Calculated properties

When SiH₂I₂ adsorbed on silicon-terminated IrSi(011) (lattice axes b < a < c) with a precoverage of 19.1 Ir per nm² (cell cross-section 1.57 nm^2) is calculated with r2SCAN+rVV10//rev-vdW-DF2 (remark: the same calculation in rev-vdW-DF2 missed its lab check on clean surfaces; it may split as it lands), the adsorbate binding energy (negative = attractive) is -1.84 eV.
We ran a mean-field microkinetic model on r2SCAN+rVV10//rev-vdW-DF2 (worse than guessing on published processes) on ABC-type thermal ALD of Pt on Pt(111) (A = Pt(CH₂CHCH₂)₂, B = O₂, C = CH₃OH) (doses: 10 Pa for 2 s then 100 Pa for 10 s then 100 Pa for 10 s, with 5 s purges) (remark: this model missed its lab check; depends on steps whose barriers are unknown; the precursor already loosens a ligand as it lands; the model has no sink for the precursor's carbon, so any that stays limits growth; no growth of Pt, with solid C favoured; that may be false, as this functional puts deposition too far uphill; not yet steady) and found that its net Pt GPC at 100 °C is 0.12 atoms/nm².
When Hf₀.₅Zr₀.₅O₂:Sn (Pca2₁, Sn on 6.25% of cation sites) (film orientation (111), biaxial strain -2%, one Hf₁₅Zr₁₅Sn₂O₆₄ SQS, switching path: uniform, polar ↔ spacer layer swap) is calculated with r2SCAN meta-GGA (remark: not checked against measurements), the transition-state energy for polarization switching, relative to the initial polar state is 42.9 meV per formula unit, the reaction energy of polarization switching, E_final − E_initial, without dopant rearrangement is -0.3 meV per formula unit and the P_s = ΔP/2 along the c axis is 54.9 μC cm⁻².
We ran r2SCAN with semicore states on an O atom (bonded to 2 In and 2 Zn at 1.93 to 2.24 Å) in amorphous oxide of In and Zn in the atomic ratio 1:5 (quenched, defect-free, sample ID 4) (remark: such values missed their lab check; a learned potential made the glass; the sign means little, as η is near 1) and found that its C_Q (e²qQ/h) of ¹⁷O is -3.11 MHz.
When an In atom (with a share of the trapped electrons; neighbours O at 2.11, 2.17, 2.24, 2.46 and 2.46 Å; nearest metal Ga at 2.56 Å; 2.75 Å from the defect) at interstitial H (charge -1; as a hydroxyl; nearest metals In at 2.4 Å, Ga at 2.5 Å, Ga at 2.7 Å, In at 2.8 Å and In at 2.8 Å) in amorphous In-Ga-Zn oxide (In:Ga:Zn = 1:4:1) is calculated with HSE06 ΔSCF on r2SCAN geometries (remark: not checked against measurements; a learned potential made the glass; metals trap two of the electrons, and in HSE06 such forms are almost never as stable as charge +1; includes a lasting rearrangement of the glass; without the cell's charged background, about 0.2 eV higher per unit of positive charge), the In 3d binding energy relative to the average for indium in the defect-free film is -0.45 eV.
We ran LAK on r2SCAN geometries on an O atom (bonded to 2 Ga and 1 Zn at 1.82 to 1.97 Å) (the lower in coupling of 2 such) in amorphous Ga-Zn oxide (Ga:Zn = 5:1) (defect-free, quenched sample 4) (remark: such values missed their lab check; a learned potential made the glass) and found that its C_Q (e²qQ/h) of ¹⁷O is 4.97 MHz.
We ran RPBE//rev-vdW-DF2 on the reaction Rh(MeCp)(chd)* → Rh(cyclo[CH2CHCHCHCHCH])(MeCp)* + H* on Rh(211) precovered with 7.9 O per nm² (1.78 nm² cell, chd: 1,3-cyclohexadiene) (remark: the surface itself rearranges; the layer rearranges into a higher form than its reference, and a lower one may exist) and found that its saddle-point energy with respect to the gaseous reactant is 3.77 eV.
When the complex formed by a S-on-O substitution and a Mg-on-Hf substitution in monoclinic HfO₂ (charge -1, spin 1/2, on the O site with 3 Hf at a mean 2.08 Å, about C1 symmetry, nucleus: Hf with 6 O at 2.04 to 2.23 Å and 1 S at 2.75 Å, 2.75 Å from the atom with the most spin) is calculated with PBEsol on HSE06 geometries (remark: this charge is never the stable one; the isotropic part lacks core polarization), the isotropic component of the ¹⁷⁷Hf hyperfine tensor is 27.3 MHz and the ¹⁷⁷Hf anisotropic hyperfine parameter b (A∥ = a + 2b) is 5.64 MHz.
When an O atom (bonded to 1 In and 2 Ga; 2.43 Å from the defect) at an O vacancy holding two H (charge +2; as one H on metal and a hydroxyl; the missing O was bonded to 1 In, 1 Ga and 1 Zn; nearest metals Zn at 1.9 Å, Ga at 1.9 Å, In at 2.3 Å, Ga at 3.3 Å and In at 3.7 Å) in a-InGaZnO (In:Ga:Zn = 3:2:1) is calculated with r2SCAN meta-GGA (remark: not checked against measurements; a learned potential made the glass; without the cell's charged background, about 0.2 eV higher per unit of positive charge; with the core hole its sign may differ), the initial-state chemical shift of the O 1s binding energy from its mean in the defect-free film is 0.66 eV and the initial-state O 1s core-level binding energy shift relative to the same atom in the defect-free structure is 0.46 eV.
We ran HSE06 hybrid DFT on an Au-on-Mg substitution in B1 MgO (charge 0, spin 1/2, about D4h symmetry, nucleus: O with 5 Mg at 2.04 to 2.15 Å and 1 Au at 2.19 Å, 2.19 Å from the atom with the most spin, mean of 4 alike) and found that its N_p↑ − N_p↓ in the atom's PAW sphere is 0.099 electrons.
We ran rev-vdW-DF2 on the reaction AlI3* → AlI2* + I* on Al-terminated θ-CuAl2(001) precovered with 2.2 Me-amd per nm² (1.83 nm² cell, Me-amd: N,N'-dimethylacetamidinate) (remark: this method missed its lab check on clean surfaces' barriers; the layer rearranges into a higher form than its reference, and a lower one may exist; the layer has a lower arrangement that the search missed) and found that its activation barrier relative to the adsorbed reactant is 0.39 eV.
When one impact of a neutral 25 eV H atom on surface obtained by adding 13.5 F atoms per nm² to pristine Si(100) with tilted dimers in p(2×2) order (incident along the surface normal, aim point 0.1 Å from the topmost Si, trajectory 1.30 Å from one F (0.8 Å above the top) and 1.50 Å from another F (0.6 Å above the top), T = 0 K) is calculated with r2SCAN molecular dynamics (remark: not checked against measurements; the pseudopotentials make the closest collision's repulsion too low; one trajectory, not a mean), the final translational energy E_f of scattered H is 21.88 eV, the E_out/E_in for reflected H is 87.5 %, the polar emission angle of reflected hydrogen, measured from the target normal is 11 deg and the scattering angle of reflected H relative to the incident direction is 169 deg.
When Mg on Al's site next to N on O's site in α-Al2O3 [R-3c] (charge 0, spin 1, about C1 symmetry, nucleus: O with 3 Al at 1.83 to 1.94 Å and 1 Mg at 2.07 Å, 2.7 Å from the atom with the most spin) is calculated with r2SCAN on HSE06 geometries (remark: in a test radical the isotropic part was over 25% off the all-electron value), the Fermi contact hyperfine coupling a_iso of ¹⁷O is -7.15 MHz and the ¹⁷O anisotropic HFCC A_aniso (A∥ = A_iso + 2A_aniso) is -5.67 MHz.
We ran harmonic transition-state theory on optB88-vdW//rev-vdW-DF2 on SiH₃CH₃* → CH₃* + SiH₃* on Br-precovered, Si-terminated NbSi₂(10-12) (6.5 Br/nm²) (cell cross-section 1.53 nm^2) (remark: the same calculation in rev-vdW-DF2 missed its lab check on clean surfaces' barriers; the surface itself rearranges; the layer rearranges into a higher form than its reference, and a lower one may exist) and found that its common logarithm of the rate constant of the back reaction in s⁻¹ per site, at 300 °C and unit coverages is -0.6 and its base-10 logarithm of the reaction probability per incident gas molecule at 300 °C, if not blocked by the layer is -17.8.
We ran HSE06 on r2SCAN geometries on an O atom (bonded to 2 In and 2 Zn; 2.99 Å from the defect) at an O vacancy holding one H (charge -1; as H on metal; the missing O was bonded to 3 In and 1 Zn; nearest metals In at 1.6 Å, In at 2.0 Å, Zn at 2.3 Å, In at 2.7 Å and In at 3.6 Å) in amorphous oxide of In and Zn in the atomic ratio 1:3 (remark: such values missed their lab check; a learned potential made the glass; it may ionize in a larger cell; metals trap two of the electrons, and in HSE06 such forms are almost never as stable as charge +1) and found that its C_Q (e²qQ/h) of ¹⁷O is 2.75 MHz.
When the complex formed by a Zr-on-Al substitution and a Zr-on-Al substitution in wurtzite AlN [P6₃mc] (energetically preferred configuration in each charge state) is calculated with r2SCAN meta-GGA (remark: the spin is unsure; not checked against measurements), the transition level ε(0/-) measured from the VBM is 4.21 eV, the pressure coefficient of the (0/-1) transition level relative to the valence band maximum is 5 meV/GPa and the pressure dependence of the (0/-1) level depth below E_C, d(E_C − E_T)/dP is 37 meV/GPa.
We ran r2SCAN+rVV10 on Ca-doped Sr₅Ti₄O₁₃ (Ruddlesden-Popper phase, 4 Sr replaced per 2 formula units) (most stable arrangement identified, C2221 cell fully relaxed at 0 GPa) (remark: not checked against measurements) and found that its average Ca bond length is 2.445 angstrom, its shortest Ca–ligand distance is 2.245 angstrom, its CN_eff(Ca) is 6.8, its max. Ca displacement from ideal site is 0.15 angstrom, its average Sr bond length is 2.729 angstrom and its shortest Sr–ligand distance is 2.590 angstrom.
When a LaNiO₃/t-PbZr₀.₅Ti₀.₅O₃ (P4mm)/LaNiO₃ (001) junction with LaO-terminated electrodes at zero bias (short circuit) (17 cation planes thick, ending in (Zr,Ti)O2, ordered alloy, cubic perovskite LaNiO3 strained to fit the film, abrupt single-domain model, at the interface that the polarization points toward) is calculated with r2SCAN+rVV10 (remark: not checked against measurements; the electrode is strained by up to 5.1%), the area-normalised count of contacts from film titanium to electrode lanthanum is 12.6 per nm², the smallest interatomic separation between film-side Ti and electrode-side La is 3.75 angstrom, the average Ti(film)–La(electrode) contact distance is 3.75 angstrom, the area-normalised count of contacts from film zirconium to electrode lanthanum is 12.6 per nm², the smallest interatomic separation between film-side Zr and electrode-side La is 3.80 angstrom and the average Zr(film)–La(electrode) contact distance is 3.80 angstrom.
When a Sb-on-Zn substitution in zinc-blende ZnTe (1×10²⁰ cm⁻³ of defects in the +1 charge state, neglecting phonon-carrier scattering) is calculated with PBEsol (partly with r2SCAN force constants) + T-matrix and Boltzmann transport (remark: the same calculation in r2SCAN missed its lab check on dopants that give free carriers; from a small supercell, whose images affect the defect strongly), the lattice thermal conductivity at 300 K with defect scattering from the mass difference only is 18.8 W/(m·K).
When an O atom (in C4H9O2Sb; bonded to C and Sb; accepting an H bond from O; one of 2 alike) of the adsorbed product of the step O-Sb(OEt)2* + H → O-Sb(OEt)(OCHMe)* + H2 (earlier: Sb(OEt)3 binds at O-H and loses OEt as EtOH) on α-cristobalite SiO2(101) with 4.9 single silanols per nm² (coverage 0.61 per nm²) is calculated with r2SCAN on r2SCAN+rVV10 geometries (remark: the product may have lower forms), the initial-state Bader charge of O (no core hole) is -1.19 e and the initial-state O 1s CLS range over like atoms (max − min) is 0.07 eV.
We ran DFT (PBEsol) on an anatase TiO₂ supercell of 16 formula units with 1 Bi and 1 Ta substituting for Ti (lowest-energy configuration found, zero stress, space group P1, axes of the ideal anatase cell with a ≤ b) (remark: not checked against measurements; includes local shifts around the defects) and found that its polar displacement parallel to a averaged over titanium sites is 0.006 angstrom, its average polar shift of Ti in the b direction is 0.009 angstrom and its polar displacement parallel to c averaged over titanium sites is 0.028 angstrom.
We ran PBE0-D3(BJ)//ωB97X-D3(BJ) on the gas-phase oxidative addition Cu(hfac) + H2O → CuH(hfac)(OH) (hfac: hexafluoroacetylacetonate) (remark: the same calculation in ωB97M-V missed its lab check on transition metals' reaction enthalpies; a species has a lower, rearranged form) and found that its molar reaction enthalpy Δ_rH at T = 298 K is 108.4 kJ/mol.
When the complex formed by H at an interstitial site and H at an interstitial site in C-type Y₂O₃ (charge +1, spin 1/2, about C1 symmetry, nucleus: Y with 6 O at 2.28 to 2.30 Å and 1 H at 2.44 Å, 2.44 Å from the atom with the most spin) is calculated with DD-PBE0 on HSE06 geometries (remark: this charge is never the stable one; the isotropic part lacks core polarization), the isotropic HFCC of ⁸⁹Y is 9.01 MHz and the ⁸⁹Y dipolar hyperfine coupling constant T (A∥ = A_iso + 2T) is -0.28 MHz.
When CH₃NCH₂/RuAl(110) with mixed Al/Ru termination is calculated with rev-vdW-DF2 (remark: this method missed its lab check), the adsorbate binding energy (negative = attractive) is -1.91 eV and the formation energy (gas-phase references: CH₄, NH₃, H₂) is 1.20 eV.
We ran r2SCAN on HSE06 geometries on the complex formed by a F-on-O substitution and a F-on-O substitution in α-quartz GeO₂ (defect charge +1, electron spin 1/2, point symmetry ~C1) (remark: this charge is never the stable one) and found that its total net spin on fluorine atoms is 0.10 electrons, its total net spin on germanium atoms is 0.55 electrons and its total net spin on oxygen atoms is 0.35 electrons.
We ran r2SCAN meta-GGA on a Ga atom (bonded to 5 O; 3.78 Å from the defect) at an O vacancy (charge +2; the missing O was bonded to 3 Ga; nearest metals Ga at 1.7 Å, Ga at 2.1 Å, Ga at 2.8 Å, Ga at 3.1 Å and Ga at 3.6 Å) in amorphous Ga2O3 (remark: such values missed their lab check; a learned potential made the glass; includes a lasting rearrangement of the glass) and found that its ⁷¹Ga quadrupole coupling C_Q (eQV_zz/h) is -19.1 MHz and its quadrupole asymmetry parameter η is 0.76.
We ran r2SCAN+rVV10//rev-vdW-DF2 on the reaction NiCl₂(g) + 2/3 NH₃(g) → Ni(s) + 1/3 N₂(g) + 2 HCl(g) (remark: this method missed its lab check, putting depositions too far uphill) and found that its electronic energy change of the reaction, ΔE is -0.41 eV, its ΔG at 200 °C with each gas at 1 bar is -0.84 eV, its ΔG at 300 °C with each gas at 1 bar is -0.89 eV and its ΔG at 400 °C with each gas at 1 bar is -0.94 eV.
When an O atom (bonded to 2 Si at 1.61 to 1.66 Å with an angle of 134°; 2.6 Å from the defect's centre; 3.7 Å into the amorphous SiO2 from the electrode's outer plane) at an O vacancy (3.9 Å into the amorphous SiO2 from the electrode's outer plane) in a stack of TiN(001)/a-SiO₂/TiN(001) MIM structure with 1.7 added oxygen atoms per nm² is calculated with r2SCAN ΔSCF (remark: atoms' shifts narrowly missed their lab check; one small model of the interface; the oxide's binding energies are probably too high), the O 1s BE (vs. E_F, calibrated to one measured line) is 532.63 eV.
When a Si vacancy with added 2 H near the interface of Si₃N₄ on Si(001) (depth in Si = 1.2 Å, relative to interface 1) is calculated with HSE06 hybrid DFT (remark: one site in one model; one charge is only metastable; includes a wider rearrangement of the stack; this method missed its lab check), the defect level (+2/+1) above E_V of silicon is -0.58 eV, the defect level (+2/0) above E_V of silicon is -0.83 eV, the defect level (+1/0) above E_V of silicon is -1.08 eV, the defect level (0/-1) above E_V of silicon is 2.07 eV and the defect level (0/-2) above E_V of silicon is 1.79 eV.
We ran r2SCAN meta-GGA on the complex formed by F at an interstitial site and F at an interstitial site in wurtzite GaN [P6₃mc] (charge -1, Cs symmetry, local vibrational mode: the 2nd highest of 4 found about its light atoms, shared by the defect's F and F, in a phonon gap) (remark: its lab check passed, but had no case like this) and found that its harmonic frequency is 471 cm^-1.
When Ta on the Ti site at the (113) twin boundary in C54 TiSi₂ (Γ = 1/0.72 atoms/nm², orthorhombic axes labelled so that a < b < c) is calculated with DFT (PBEsol) (remark: not checked against measurements), the impurity segregation energy at the most favourable site with respect to a substitutional lattice site in bulk TiSi₂ (negative = exothermic) is 0.12 eV.
We ran r2SCAN ΔSCF on an O atom (bonded to 1 Mg at 2.05 Å and 3 Hf at 2.11 to 2.19 Å; bonded to the added Mg; 4.3 Å into the monoclinic HfO2(010) from the electrode's outer plane) at Mg on Hf's site (3.2 Å into the monoclinic HfO2(010) from the electrode's outer plane) in a stack of monoclinic HfO2(010) between TiN(001) electrodes (remark: atoms' shifts narrowly missed their lab check; one small model of the interface; the stack has a lower, rebuilt form; the shift's zero is unsure by a few tenths of an eV) and found that its O 1s binding energy shift referenced to the average in defect-free monoclinic HfO₂(010) at 3–5.5 Å from the metal is 0.00 eV.